First-principles data

DFT (PBEsol) run on Zr16TlPbC8Te6 [Amm2, orthorhombic] finished: volume = 17.7 Å³/atom
r2SCAN meta-GGA run on TaNi5 [F-43m, cubic] finished: volume = 11.6 Å³/atom